DFT results

compound	symmetry	case	method	lattice constant a [angstrom]	length of lattice vector b [angstrom]	unit cell dimension c [angstrom]	density [g/cm3]	mean nearest-neighbour distance [angstrom]	minimum first-shell coordination distance d_min of Ni [angstrom]
Ni7PdGe7Si	No. 6	+1.6% biaxial strain in the (001) plane	GGA-PBE	5.469	3.564	11.59	7.745	2.374	2.302